Simulation summary

Pb/Cu(100) (single adatom) by r2SCAN+rVV10 => nearest-neighbour distance to Cu at the preferred adsorption site 2.68 angstrom, vertical distance above the outermost atom of the clean surface, at the minimum-energy site 1.98 angstrom, Bader charge at the preferred adsorption site 0.28 e, magnitude of the adatom's Hirshfeld magnetic moment (spin only) at the lowest-energy site 0.00 μ_B